formula, space group, case, method, result
Hf5O9S, #14, -, DFT-HSE06, theoretical band gap 3.18 eV
Zr4As5, #164, -, DFT-r2SCAN, shear modulus 43 GPa; Young's modulus 113 GPa
Rh2MgCa6, #71, -, r2SCAN+rVV10, shear modulus 17 GPa; Young's modulus 43 GPa
FePrSi, #129, no spin, DFT-r2SCAN, density 6.37 g/cm³; states at Fermi level 0.927 per eV per atom